| crystal | space group | system | functional | result |
|---|---|---|---|---|
| TaRe intermetallic | Pm-3m | - | DFT-r2SCAN | calculated energy band gap 0.00 eV |
| Er2RuIr intermetallic | P4/mmm | (1 1 0) slab | DFT-r2SCAN | γ_surf 1.82 J/m2 |
| magnesium nickel oxide (Mg2NiO4) | P4_122 | - | DFT-r2SCAN | E_f -2.13 eV/atom |
| Ca-terminated orthorhombic perovskite-type CaSnO3(010)/Fe(110) interface | - | - | r²SCAN+rVV10 | interface spacing 2.43 angstrom |